a-In-Ga-Mg-O (In:Ga:Mg = 1:1:1) containing an H_i defect, 154-atom model no. 1
functional: DD-PBE0 + transition-state theory with r2SCAN prefactors
remark: a learned potential made the glass; the activation energy is too high, to judge by measurements on In-Ga-Zn oxides; corrected for the glass's own relaxation
log10 of the defect's diffusivity in cm²/s (at 100 °C, Fermi level at the conduction band minimum, with trapping at charge -1): -29.5
log10 of the defect's diffusivity in cm²/s (at 200 °C, Fermi level at the conduction band minimum, with trapping at charge -1): -22.9
log10 of the defect's diffusivity in cm²/s (at 300 °C, Fermi level at the conduction band minimum, with trapping at charge -1): -18.7
log10 of the defect's diffusivity in cm²/s (at 400 °C, Fermi level at the conduction band minimum, with trapping at charge -1): -15.7

the aqueous cleavage of the Si-N bond of Si(OH)3-NH2 (a cluster model of silicon nitride) by OH⁻, 2 further explicit waters, etchant at 1 mol/L, associative path
functional: DLPNO-CCSD(T)/CBS//B3LYP-D4 plus ωB97M-V/SMD solvation
remark: this method missed its lab check
Gibbs energy of the third intermediate relative to the separated reactants (adduct, 25 °C): -8.3 kJ/mol
Gibbs energy of the fourth transition state relative to the separated reactants (Si-N breaks, 25 °C): -5.9 kJ/mol
Gibbs energy of the product complex relative to the separated reactants (25 °C): -64.5 kJ/mol

HfO2:La,V (3.12 and 3.12 cat%, respectively) in the monoclinic P21/c phase, stress-free, Hf30LaVO64 SQS supercell, one configuration
functional: HSE06 hybrid DFT
remark: not checked against measurements
mean optical permittivity: 4.34

amorphous mixed oxide of indium, gallium and zinc in the atomic proportions 2:1:1, Ga atom (bonded to 5 O at 1.85 to 1.98 Å), quenched structure 8, no defects
functional: HSE06 on r2SCAN geometries
remark: such values missed their lab check; a learned potential made the glass
quadrupole coupling C_Q of ⁷¹Ga: 9.3 MHz

amorphous mixed oxide of indium, gallium and zinc in the atomic proportions 2:1:3, O vacancy holding two H (charge +2)
functional: r2SCAN meta-GGA
remark: not checked against measurements; a learned potential made the glass; without the cell's charged background, about 0.2 eV higher per unit of positive charge; with the core hole its sign may differ; some sites include a lasting rearrangement of the glass
initial-state O 1s binding-energy shift (averaged over the O other than a hydroxyl's within 4 Å of the defect, relative to the same atoms without it, mean over 7 sites): 0.20 eV
initial-state O 1s binding-energy shift (averaged over the O other than a hydroxyl's within 4 Å of the defect, relative to the same atoms without it, lowest of 7 sites): 0.12 eV
initial-state O 1s binding-energy shift (averaged over the O other than a hydroxyl's within 4 Å of the defect, relative to the same atoms without it, highest of 7 sites): 0.29 eV

adsorbate-free Co(0001), Cl atom (in Cl3OW; bonded to W, and to Co of the surface) of reacted WOCl4 (split into Cl3OW (on Co) and Cl (on Co)), 1.19 nm⁻² coverage
functional: r2SCAN+rVV10
remark: other products may be lower
bond length Cl-W: 2.38 Å
bond length Cl-Co (to the surface): 2.35 Å
height above the adsorbate-free surface's top heavy atom: 2.5 Å

cubic diamond (carbon), Sn_C-C_i, charge -1, Cs symmetry, local vibrational mode: the 5th highest of 5 found about its light atoms, mostly of atoms other than the defect's C
functional: r2SCAN meta-GGA
remark: the defect has a further local mode, which wasn't calculated
harmonic wavenumber: 1423 cm-1
harmonic wavenumber (¹³C in place of ¹²C at the defect's C): 1421 cm-1

near-interface Ge dangling bond (back-bonds to 2 Ge, 1 O) with its Ge replaced by Sb, HfO2 on Ge(001), 0.3 Å from the bottom HfO2/Ge(001) interface (interface 2), on the Ge side
functional: TASK
remark: one site in one model; shallow levels aren't counted
stable charge with the Fermi level at the VBM of Ge: 0.00 e
stable charge with the Fermi level at the CBM of Ge: -1 e

reaction SiH2I2* → SiHI2* + H* on Si-terminated IrSi(011) (axes b < a < c) precovered with 8.9 Cl per nm², cell cross-section 1.57 nm^2
functional: RPBE//rev-vdW-DF2
remark: only an estimate, as no saddle converged
reverse activation barrier from the separately adsorbed products: 1.94 eV
energy of the transition state relative to the gas-phase reactant: 2.59 eV

F-covered monoclinic ZrO2(-111), 18.0 F atoms/nm², reaction Zr(CH3CN)2* + 4 F* → Zr vacancy + ZrF4(CH3CN)2(g) at a top Zr atom (originally bonded to 6 F; already out on the surface, 6.4 Å from its lattice site), rebuilt surface geometry, in-plane cell area 1.33 nm²
functional: r2SCAN+rVV10
remark: not checked against measurements; a state may be metastable; includes a rearrangement of the surface; the surface has many rebuilt forms, and lower ones may exist; the surface is metastable, as it has a lower form
desorption energy of the etch product: 4.19 eV

gaseous WO(CH3)4
functional: ωB97X-D3(BJ)
dipole moment: 2.10 D

amorphous HfO2 with 6.7 OH groups/nm², Hf atom (in C4H12HfN2; bonded to 2 N, and to 4 O of the surface) of the adsorbed product of the step O-H* + O-Hf(NMe2)3* → (O)2Hf(NMe2)2* + HNMe2 (earlier: Hf(NMe2)4 binds at O-H and loses NMe2 as HNMe2), 0.84 nm⁻² coverage
functional: HSE06 ΔSCF on r2SCAN+rVV10 geometries
remark: not checked against measurements; one small patch, and a learned potential made the glass; the product may have lower forms; less sure for a transition metal in a compound
core-level Hf 4f7/2 binding-energy shift (relative to Hf bonded to 4 N in gaseous Hf(NMe2)4): 0.04 eV

polar Pca2₁ phase of ZrO2 with 18.8 cat.% Tb and compensating vacancies on 4.69% of O sites, stress-free, Zr26Tb6O61 SQS supercell, one configuration
functional: GGA-PBEsol
remark: the polar phase is strongly distorted; a more distorted form of the stress-free polar phase is lower
mean static permittivity (at fixed strain): 29.6
static permittivity along the long axis a (at fixed strain): 24.4
static permittivity along b (at fixed strain): 28.3
static permittivity along the polar axis c (at fixed strain): 36.0

single Ge adatom on the Ru(10-10) surface
functional: GGA-PBEsol
remark: not checked against measurements
adsorption energy from the free atom (negative if bound): -5.973 eV

Ir(111), with a quarter layer of O in fcc hollows (2×2), reaction RuCp2 → Ru(C5H5)* + C5H5* (dissociative adsorption), 1.02 nm² cell
functional: RPBE//r2SCAN+rVV10
remark: r2SCAN+rVV10 missed its lab check on barriers; a lower path may exist; the saddle covers only part of the step
reverse barrier (largest rise from a minimum to a saddle): 0.25 eV

4H-carborundum, Mg_Si-Mg_Si, h and k Si sites, moment 5 μB for q = +1 and 4 μB for q = 0, metastable structure for q = 0
functional: HISS
remark: the spin is unsure; such values missed their lab check
emission width at 0 K (electron capture at charge +1): 0.41 eV